InSc$_{2}$CdN in P4/mmm by DFT (r2SCAN) -> mean atomic volume 18.2 Å3/atom
NbPtSe$_{4}$ in P2/m by rVV10 -> mean atomic volume 23.3 Å3/atom
In5PBi2Sb2 in C2/m by DFT (r2SCAN) -> mean atomic volume 28.3 Å3/atom
Al$_{2}$Li$_{2}$SiGe in P$\bar{4}$m2 by PET-OMAD-S (machine-learned potential) -> mean atomic volume 17.3 Å3/atom